[r2SCAN meta-GGA] amorphous InGaZnO₄, O atom (bonded to 2 In and 1 Ga; 3.06 Å from the defect) at interstitial H (charge -1; as a hydroxyl; nearest metals Zn at 2.4 Å, Zn at 2.6 Å, In at 2.8 Å, In at 2.8 Å and In at 2.9 Å) (remark: such values missed their lab check; a learned potential made the glass; it may ionize in a larger cell; metals trap two of the electrons, and in HSE06 such forms are almost never as stable as charge +1): ¹⁷O quadrupole coupling C_Q (eQV_zz/h) = 4.96 MHz, asymmetry η_Q of the quadrupole coupling tensor = 0.51